Simulation summary

formula & case & functional & remark & principal ⁸⁷Sr hyperfine value (smallest in size) [MHz] & principal ⁸⁷Sr hyperfine value (middle in size) [MHz] & principal ⁸⁷Sr hyperfine value (largest in size) [MHz] \\
\hline
m-hafnium(IV) oxide & pair made of S substituting for O and Sr substituting for Hf (SO–SrHf), charge -1, spin 1/2, on the O site with 3 Hf at a mean 2.08 Å, about C1 symmetry, nucleus: Sr with 6 O at 2.27 to 2.47 Å and 1 S at 2.92 Å, part of the defect, 2.92 Å from the atom with the most spin & HSE06 & this charge is never the stable one; the isotropic part lacks core polarization & -2.86 & -2.93 & -9.41 \\